Computed values

Calculations on the (0001) surface of TlNi2GeO3(AsO4) [R-3] with r2SCAN+U+rVV10 yield a surface formation energy of 0.2 J m⁻².